Q: What does r²SCAN give for the (10-11) surface of L11 AgPt (Pt-terminated, with Ag beneath and, on the other side, Ag-terminated, with Pt beneath)?
A: The average surface energy is 1.63 J/m2 and the mean tensile surface stress τ (in-plane average) is 1.1 N/m.